crystal; space group; method; remark; bulk over shear modulus; longitudinal sound speed [km/s]; transverse sound speed [km/s]; mean sound speed [km/s]; Debye temperature [K]; minimum lattice thermal conductivity [W/(m K)]
ScAg7; Fm-3m; DFT (r2SCAN); metallic, and in good metals electrons carry most of the heat; 2.79; 3.94; 1.94; 2.18; 248; 0.64
CsH3P2O7·H2O; P-1; DFT (r2SCAN); -; 2.08; 3.45; 1.87; 2.08; 269; 0.75